{"formula": "2H delafossite copper aluminum oxide", "case": "substitutional Se on the O site, on 1 of 16 sublattice sites", "xc": "r²SCAN", "remark": "doubtful", "substitution energy [eV]": 6.1}
{"formula": "triclinic MgAl2S2Se2", "sg": "P1, no. 1", "xc": "r²SCAN", "volume [Å³ per atom]": 24}
{"formula": "BaZnGa", "sg": "Pnma", "xc": "r²SCAN+D4", "density of states within about 0.4 eV of the Fermi level [states/eV per atom]": 0.630}
{"formula": "orthorhombic GeSiCSn", "sg": "I2_12_12_1, no. 24", "case": "substitutional B on the C site, on 1 of 8 sublattice sites", "xc": "N12", "remark": "doubtful: it includes the strain energy of another functional's geometry", "substitution energy [eV]": -0.4}
{"formula": "rhombohedral In6TeO12", "sg": "R-3, no. 148", "case": "substitutional S on the O site (2-fold site), S doping level: 8.33%", "xc": "mBJ", "median energy of the optical transitions [eV]": 9.531}
{"formula": "Ta6Co7", "sg": "R-3m", "case": "(10-11) surface, 12.3 Å film", "xc": "HSE06", "density of states within about 0.2 eV of the Fermi level [states/eV per atom]": 0.581}
{"formula": "orthorhombic titanium nickel phosphide (Ti4Ni2P3)", "sg": "Amm2, no. 38", "xc": "r²SCAN+rVV10", "density of states within about 0.4 eV of the Fermi level [states/eV per atom]": 0.532}
{"formula": "MnSb2Te4", "sg": "P-1", "xc": "r²SCAN", "remark": "not the ground state", "largest spin moment on one atom [μB]": 4.270}
{"formula": "alpha-gallium oxide", "sg": "R-3c, no. 167", "case": "substitutional Ge on the O site, on 1 of 24 sublattice sites", "xc": "MACE-MPA-0 (machine-learned potential)", "substitution energy [eV]": 8.1}
{"formula": "beta-TeI", "sg": "C2/m", "case": "Sb substituting for Te (5-fold site), 1 in 12", "xc": "TM", "remark": "doubtful: it includes the strain energy of another functional's geometry", "substitution energy [eV]": 0.3}
{"formula": "Na2TlPO4", "sg": "I-42m", "case": "(100) surface, 5.6 Å film", "xc": "r²SCAN+D3(BJ)", "surface energy [J/m²]": 0.6}
{"formula": "tetragonal W-Ru-Ni compound W2RuNi", "sg": "I4/mmm, no. 139", "case": "(100) facet, film 3.8 angstroms in thickness", "xc": "MACE-MPA-0 (machine-learned potential)", "surface energy [J/m²]": 2.7}
{"formula": "cubic scandium zinc oxide (Sc3ZnO)", "sg": "Pm-3m, no. 221", "case": "neutral interstitial Ar atom, 40-atom simulation cell", "xc": "r²SCAN", "density of states within about 0.4 eV of the Fermi level [states/eV per atom]": 0.507}
{"formula": "PdCrO4", "sg": "Cmmm", "case": "(010) surface, 9.5 Å film", "xc": "PBEsol", "work function [eV]": 6.0}
{"formula": "TiCu2", "sg": "Fd-3m", "case": "Sc substituting for Ti, 1 in 8", "xc": "PBEsol+DMFT", "largest lasting moment of a d shell in the paramagnet [μB]": 0.973, "largest instantaneous moment of a d shell [μB]": 1.855}
{"formula": "ZrS2", "sg": "R-3m", "case": "sheet, 1 layer", "xc": "MS2", "electron affinity [eV]": 5.2}
{"formula": "rhombohedral Ni-Fe compound NiFe", "sg": "R3m, no. 160", "case": "substitutional Co on the Ni site (site 1 of 4), Co doping level: 6.25%", "xc": "PBEsol", "lattice constant a [Å]": 2.471, "lattice constant c [Å]": 48.90, "mean distance from the doped site to its 12 nearest neighbours [Å]": 2.479, "change in volume per atom [%]": -0.288}
{"formula": "Sc4Ru2GaSn", "sg": "R-3m", "xc": "PBEsol", "density of states within about 0.4 eV of the Fermi level [states/eV per atom]": 0.510}
{"formula": "trigonal ordered Hf0.5Ti0.5As0.5P0.5", "sg": "P-3m1, no. 164", "xc": "HISS", "density of states within about 0.4 eV of the Fermi level [states/eV per atom]": 0.231}
{"formula": "tetragonal gold aluminum germanide (Au32Al15Ge)", "sg": "I4/mmm, no. 139", "xc": "r²SCAN", "lattice constant a [Å]": 9.502, "lattice constant c [Å]": 17.54}
{"formula": "monoclinic Y-Co-Ga compound Y4Co4Ga", "sg": "C2/m, no. 12", "case": "(010) facet, film 6.0 angstroms in thickness", "xc": "HSE06", "calculated band gap [eV]": 0.0}
{"formula": "monoclinic magnesium palladium bismuth antimonide (Mg4Pd6BiSb)", "sg": "C2/m, no. 12", "xc": "MACE-MPA-0 (machine-learned potential)", "bulk modulus [GPa]": 90}
{"formula": "Ti6Sn2O", "sg": "P-3m1", "case": "neutral O interstitial, 27-atom cell, from the pure elements", "xc": "HSE06", "remark": "doubtful: it includes the strain energy of another functional's geometry", "defect formation energy [eV]": -3.2}
{"formula": "trigonal Nb-Mo-Co compound Nb3MoCo8", "sg": "P3m1, no. 156", "case": "neutral interstitial N atom, 36-atom simulation cell", "xc": "HSEsol", "density of states within about 0.4 eV of the Fermi level [states/eV per atom]": 0.452, "spin polarisation near the Fermi level [%]": 2.32, "net spin moment of the cell [μB]": 51.57, "largest spin moment on one atom [μB]": 2.160}